We ran r2SCAN on TlAlO2 (#155) and found that its mean electron mass is 0.62 m_e. We ran an independent-particle absorption spectrum (r2SCAN+rVV10, shifted to HSE06's gap) on Li2Ge3ON4 (#29) and found that its birefringence at 589 nm is 0.025, its refractive index at 589 nm is 2.08 and its calculated height of the onset of absorption above the band gap is 0.05 eV. We ran r2SCAN+rVV10 on KBeAs (#194) and found that its energy of formation is -0.54 eV/atom. We ran HSE06 on In2IBr (Fm-3m) and found that its calculated band gap is 1.23 eV. We ran r2SCAN on rubidium auride (#131) (remark: the magnetic order is undecided) and found that its largest atomic moment is 0.01 μB, its magnetisation is 0.01 T and its size of the spin polarisation at Fermi level is 17 %. When ReAlSi (#129) is calculated with r2SCAN, the volume is 13.5 Å³/atom. When CsInSi2S6 (#140) is calculated with HSE06, the calculated least direct gap is 3.01 eV. When MgPd2Be (P4/mmm) is calculated with phonons alone in r2SCAN, at 300 K, the mean free path of electrons at 300 K in r2SCAN is 24.0 nm. When gamma-CuBe is calculated with r2SCAN, the net moment is 0.00 μB/atom. We ran r2SCAN on ScMoC2 (P63/mmc) and found that its energy above competing phases is 6 meV/atom and its states at Fermi level is 0.70 per eV per atom. We ran r2SCAN on YBe2Al2 (#139) and found that its net moment is 0.00 μB/atom. We ran PBEsol on ZrTiInC (P-6m2) and found that its net moment is 0.00 μB/atom. We ran r2SCAN on InZrS2 (P-6m2) (remark: the magnetic order is undecided) and found that its net moment is 0.14 μB/atom. We ran r2SCAN on Ti6PbSb (Pm-3) and found that its largest atomic moment is 0.70 μB, its magnetisation is 0.47 T, its size of the spin polarisation at Fermi level is 39 % and its lead of parallel spins over the best other order is 14 meV per magnetic atom. We ran r2SCAN on Sr4NiHg (#216) and found that its energy of formation is -0.08 eV/atom. We ran r2SCAN+rVV10 on LuHg3 (#194) and found that its share of sunlight that a flat surface absorbs is 25 %, its plasmonic quality −ε1/ε2 at 633 nm is 1.30 and its reflectance at 633 nm is 77 %.